Computed values

formula & system & theory & remark & result \\
\hline
Pt(MeCp)Me3 adsorbed on bare GaN(10-10) & coverage 1.01 per nm², intact & r²SCAN+rVV10 & not checked against measurements; partly dissociated, with a bond stretched by over 18%; at best metastable, as a reacted form is lower in r2SCAN+rVV10 & adsorption energy (negative if bound) -1.73 eV \\
Rh(acac)(CO)2 adsorbed on Rh(211) precovered with 5.6 CH3 per nm² & 1.78 nm² cell, acac: acetylacetonate & r²SCAN+rVV10//rev-vdW-DF2 & the same calculation in rev-vdW-DF2 missed its lab check on clean surfaces; the slab's lower magnetic state isn't used & adsorption energy (negative if bound) -2.97 eV \\
SiH3Cl adsorbed on Si-terminated NbSi2(10-12) precovered with 7.8 CH3 per nm² & 1.53 nm² cell & r²SCAN+rVV10//rev-vdW-DF2 & the same calculation in rev-vdW-DF2 missed its lab check on clean surfaces; the surface itself rearranges; the layer rearranges into a higher form than its reference, and a lower one may exist; may include a further rebuilding of the surface & adsorption energy (negative if bound) -0.44 eV \\
SiH$_2$I$_2$ adsorbed at Co/Si-terminated CoSi(100) with 3.2 nm⁻² of pre-adsorbed Me-amd & 1.56 nm² cell, Me-amd: N,N'-dimethylacetamidinate & RPBE//rev-vdW-DF2 & the same calculation in rev-vdW-DF2 missed its lab check on clean surfaces; it may split as it lands; the layer has a lower arrangement that the search missed & adsorption energy (negative if bound) 0.32 eV \\
HCOOH adsorbed on Mo(110) precovered with 7.1 CO per nm² & 1.12 nm² cell & rev-vdW-DF2 & this method missed its lab check on clean surfaces & adsorption energy (negative if bound) -1.42 eV; change in adsorption energy from the clean surface (positive if weaker) 0.27 eV \\
TaBr$_5$ on TaSi$_2$(10$\bar{1}$2) with Si termination and an Ta precoverage of 17.7 per nm² & 1.53 nm² cell & rev-vdW-DF2 & this method missed its lab check on clean surfaces; the surface itself rearranges; an adsorbed state may be short-lived; it may split as it lands; the layer has a lower arrangement that the search missed & adsorption energy (negative if bound) -6.51 eV \\
SiHCl$_3$* on Si-terminated C54-TiSi$_2$(111) with 1.7 preadsorbed C$_6$H$_6$* per nm² & 1.82 nm² cell & optB88-vdW//rev-vdW-DF2 & the same calculation in rev-vdW-DF2 missed its lab check on clean surfaces; an adsorbed state may be short-lived & adsorption energy (negative if bound) -0.67 eV \\
atomic I adsorbed on Si-terminated MnP-type RhSi(011) (axes b < a < c) precovered with 8.2 I per nm² & 1.58 nm² cell & r²SCAN+rVV10//rev-vdW-DF2 & the same calculation in rev-vdW-DF2 missed its lab check on clean surfaces; the layer rearranges into a higher form than its reference, and a lower one may exist & adsorption energy (negative if bound) -1.03 eV; change in adsorption energy from the clean surface (positive if weaker) 1.56 eV \\
Ni(iPr-dad)2 adsorbed on Al/Ni-terminated NiAl(110) precovered with 1.8 CH3CH(CH2)CH3 per nm² & 1.64 nm² cell, iPr-dad: 1,4-diisopropyl-1,4-diazabutadiene & r²SCAN+rVV10//rev-vdW-DF2 & the same calculation in rev-vdW-DF2 missed its lab check on clean surfaces & adsorption energy (negative if bound) -1.27 eV; change in adsorption energy from the clean surface (positive if weaker) -0.05 eV \\
SiHMe3 adsorbed on fluorinated bixbyite Y2O3(111), with 3.1 bridging F per nm² & coverage 0.52 per nm², intact & r²SCAN+rVV10 & not checked against measurements & adsorption energy (negative if bound) -0.88 eV \\
CH$_3$CHNCH$_3$ on Al/Cu-terminated θ-CuAl$_2$(101) & - & rev-vdW-DF2 & this method missed its lab check & adsorption energy (negative if bound) -1.35 eV; formation energy (against CH4(g), NH3(g) and H2(g)) 2.11 eV \\
SiMe4 adsorbed on 4H-SiC(0001), with one H on each top Si atom & coverage 1.02 per nm², intact & HSE06-D3//r²SCAN+rVV10 & not checked against measurements & adsorption energy (negative if bound) -0.39 eV \\
HBr adsorbed on α-cristobalite SiO2(101) with 4.9 Si-H per nm² & coverage 0.61 per nm², intact & r²SCAN+rVV10 & not checked against measurements & adsorption energy (negative if bound) -0.25 eV \\
Mo(CO)6 on clean monoclinic HfO2(001) & adsorbed without dissociation, 0.95/nm² & r²SCAN+rVV10 & not checked against measurements; the surface is metastable, as it has a lower form; a bond of the surface opens & adsorption energy (negative if bound) -2.29 eV \\
cyclo[CH(SiH3)CHCHCHCH] adsorbed on Si-terminated HfSi(210) (axes b < c < a) & - & rev-vdW-DF2 & this method missed its lab check & adsorption energy (negative if bound) -1.94 eV; formation energy (against SiH4(g), CH4(g) and H2(g)) 4.05 eV \\
Ir(hfac)(CO)2 adsorbed on Ir(211) precovered with 2.2 B per nm² & 1.82 nm² cell, hfac: hexafluoroacetylacetonate & RPBE//rev-vdW-DF2 & the same calculation in rev-vdW-DF2 missed its lab check on clean surfaces & adsorption energy (negative if bound) -1.62 eV \\
acetic acid adsorbed on Si(111), with one OH on each top Si atom & coverage 0.87 per nm², intact & RPBE-D3//r²SCAN+rVV10 & not checked against measurements; an idealized termination & adsorption energy (negative if bound) -0.63 eV \\
SiHCl3 adsorbed on Ni/Si-terminated NiSi(010) (axes b < a < c) & - & r²SCAN+rVV10//rev-vdW-DF2 & the same calculation in rev-vdW-DF2 missed its lab check; some starts fell apart, so it may be short-lived & adsorption energy (negative if bound) -1.24 eV; formation energy (against HCl(g), SiH4(g) and H2(g)) -3.78 eV \\
BCl3 adsorbed on hydroxylated α-Al2O3(1-102), with 4.1 terminal OH and 4.1 bridging OH per nm² & coverage 0.82 per nm², intact & rev-vdW-DF2//r²SCAN+rVV10 & not checked against measurements & adsorption energy (negative if bound) -1.61 eV \\
Si3H8 adsorbed on Ni-terminated δ-Ni2Si(100) (axes b < a < c) precovered with 2.9 PF3 per nm² & 1.05 nm² cell & RPBE//rev-vdW-DF2 & the same calculation in rev-vdW-DF2 missed its lab check on clean surfaces; the layer rearranges into a higher form than its reference, and a lower one may exist; an adsorbate has partly split; it may split as it lands & adsorption energy (negative if bound) -1.20 eV; change in adsorption energy from the clean surface (positive if weaker) 1.02 eV \\
Al(CH3)2Cl adsorbed on Al-terminated γ-TiAl(110) precovered with 17.5 Al per nm² & 1.37 nm² cell & r²SCAN+rVV10//rev-vdW-DF2 & the same calculation in rev-vdW-DF2 missed its lab check on clean surfaces; an adsorbed state may be short-lived; the slab's lower magnetic state isn't used & adsorption energy (negative if bound) -1.17 eV; change in adsorption energy from the clean surface (positive if weaker) 0.31 eV \\
N$_2$H$_4$ on acac-precovered Ru(10$\bar{1}$5) (1.8 acac/nm²) & 1.69 nm² cell, acac: acetylacetonate & r²SCAN+rVV10//rev-vdW-DF2 & the same calculation in rev-vdW-DF2 missed its lab check on clean surfaces & adsorption energy (negative if bound) -2.81 eV \\
SiF4 adsorbed on Ge(100)-(2×1), with one OH and one H on each dimer, and every OH on the same side of the row & coverage 0.78 per nm², intact & rev-vdW-DF2//r²SCAN+rVV10 & not checked against measurements & adsorption energy (negative if bound) -0.54 eV \\
Co(acac)3 adsorbed on Si-terminated CoSi2(111) precovered with 16.1 Si per nm² & 1.49 nm² cell, acac: acetylacetonate & RPBE//rev-vdW-DF2 & the same calculation in rev-vdW-DF2 missed its lab check on clean surfaces & adsorption energy (negative if bound) 1.20 eV \\